DFT results

compound	symmetry	theory	mean density of states in a window of roughly ±0.2 eV centred on E$_F$ [states/eV per atom]
ZrNbSiC	P63mc	DFT (PBEsol)	0.516